First-principles data

compound & space group & case & experiment & theory & remark & result \\
\hline
SrNiAuCd & R3m & - & - & GGA-PBEsol & - & heat of formation -0.27 eV atom⁻¹ \\
Mg₂Si₂GeO₈ & C2 & - & - & MACE-MPA-0+D3(BJ) (machine-learned potential) & - & volume per atom 9.5 Å³/atom \\
Zr3S4Te2 & P-3m1 & -1% biaxial strain in the (0001) plane & - & rVV10 & - & volume per atom 25.4 Å³/atom \\
Ba₂CrNbS₅O & I4mm & - & - & DFT-LDA & not the ground state & calculated band gap 0.00 eV \\
Ge3S2Se3Te & P3m1 & - & - & DFT-LDA & - & density of states within about 0.2 eV of the Fermi energy 0.328 states/eV per atom \\
Rh₅Ni & P4/mmm & - & - & MACE-MPA-0 (machine-learned potential) & - & incompressibility 269 GPa \\
Al6PAs5 & P3m1 & - & - & r²SCAN & - & heat of formation -0.64 eV atom⁻¹ \\
LiHfRhGe & F-43m & - & - & WC & - & average electron effective mass 0.54 m_0 \\
As₃BN₄ & P-43m & - & - & LAK & - & volume per atom 12.3 Å³/atom \\
Zr₂As₂S & I4/mmm & - & - & PET-MAD-S 1.6 (machine-learned potential) & without LO-TO splitting & highest optical phonon frequency at Γ 417 cm⁻¹ \\
BaMg₂Sb₂ & I4/mmm & - & - & r2SCAN+rVV10 & - & calculated lowest direct band-gap energy E_dir 0.930 eV \\
La₂AuO₂ & I4/mmm & - & - & GGA-PBEsol & - & density of states within about 0.2 eV of the Fermi energy 0.343 states/eV per atom; shear modulus (VRH average) 21.46 GPa; Hill Young's modulus E_H 58.50 GPa; stiffness matrix element C11 133.0 GPa; stiffness matrix element C12 51.74 GPa; stiffness matrix element C13 43.42 GPa \\
CuLa₂N₂ & I4/mmm & - & - & GGA-PBEsol & - & stiffness matrix element C33 248.6 GPa; stiffness matrix element C44 47.05 GPa; ħω_p (directional average) 3.982 eV; intraband plasma frequency ω_p (E ∥ ab) 4.158 eV; unscreened plasma frequency along c 3.604 eV; bulk resistivity × MFP, directional mean 18.37 10⁻¹⁶ Ω m² \\
CaPdRhGe₂ & I-4m2 & - & - & HSE & - & density of states within about 0.2 eV of the Fermi energy 0.449 states/eV per atom \\
Ba₂Bi₂O₂S₃ & C2/m & -1.5% equibiaxial strain in (100) & - & optB88-vdW & - & volume per atom 25.2 Å³/atom \\
Ga3N2Sb & Cm & - & - & HISS+SOC & - & calculated band gap 0.00 eV \\
Ti3Co2Ga3 & P-62m & - & - & MACE-MPA-0 (machine-learned potential) & - & volume per atom 14.3 Å³/atom \\
SiC & P4₂/mnm & - & SiC (moissanite (hexagonal), P63mc): density 3.2 g/cm³ & HSE & - & lattice parameter a 5.282 Å; lattice parameter c 3.073 Å; density ρ 3.106 g/cm^3; ⟨d_NN⟩ 1.857 Å \\
B19′ TiPd & - & - & - & MACE-MPA-0 (machine-learned potential) & doubtful & heat of formation -0.55 eV atom⁻¹ \\
LaYAuPd & F-43m & fixed LaYIrPd cell & - & rVV10 & - & calculated band gap 0.00 eV \\
Ti₂RuZn & P4/mmm & -1% [001] uniaxial strain & - & GGA-PBEsol & - & density of states within about 0.2 eV of the Fermi energy 0.435 states/eV per atom; Fermi-surface average of v_F 3.365 10⁵ m/s; strain-induced change in total energy 0.526 meV atom⁻¹; uniaxial stress σ (positive in tension) -1.244 GPa \\
CsMg₄SbBi₂ & P4/mmm & - & - & r2SCAN+D3(BJ)-ATM & - & calculated lowest direct band-gap energy E_dir 1.250 eV \\
HfZr₄Ag & P4/mmm & - & - & LAK & - & density of states within about 0.2 eV of the Fermi energy 1.008 states/eV per atom \\
ScNi₂In & Fm-3m & - & - & HISS & - & calculated band gap 0.00 eV \\